- Ba2BiUO6 (No. 148): DFT-r2SCAN maximum local magnetic moment 0.90 μ_B, magnetisation μ0M 0.00 T, E(lowest non-FM order) − E(FM) -2 meV per magnetic atom
- V5Se4 (No. 87): DFT-r2SCAN maximum local magnetic moment 2.11 μ_B, magnetisation μ0M 0.00 T, magnitude of the spin polarisation of the Fermi-level density of states 0.0 %